Computed values

## C₂₂H₁₂O₄ [P-1]
SG4 results
average electron effective mass: 2.99 m0

## ordered Hf₀.₅Zr₀.₅SiO₄ [Cm], keeping the HfZrTi₂O₈ lattice
PBEsol results
average electron effective mass: 1.99 m0

## barium bismuth tantalum oxide Ba₂BiTaO₆ [C2/m], biaxially strained by +3% in the (010) plane, cell otherwise fixed
GLLB-SC results
average electron effective mass: 0.61 m0

## InAl₅P₅Sb [Cm]
TASK results
remark: doubtful
average electron effective mass: 0.33 m0

## B₂PAs [R3m], ε_biax = -2.4% in the (10-10) plane
PBEsol results
average electron effective mass: 0.31 m0

## C₄H₄I₂ZnN₂ [C2/c], keeping the C₄H₄I₂HgN₂ lattice
LDA results
average electron effective mass: 2.49 m0

## C₁₆H₄Cl₄N₄ [P-1], under an applied pressure of 1 GPa
rVV10 results
average electron effective mass: 2.19 m0

## RbPH [P1]
PBEsol results
average electron effective mass: 0.51 m0

## ordered GeS₀.₅Se₀.₅ [Pmc2₁]
rev-vdW-DF2 results
average electron effective mass: 0.24 m0

## Li2Ba2AsBi [Ama2]
PBEsol results
average electron effective mass: 0.33 m0

## C₁₃H₁₀N₄Te₅ [C2], ε_biax = +0.75% in the (010) plane
r2SCAN+D3(BJ) results
remark: doubtful
average electron effective mass: 4.40 m0

## AlOBr (aluminum oxybromide) [Pmmn]
HLE17 results
average electron effective mass: 0.41 m0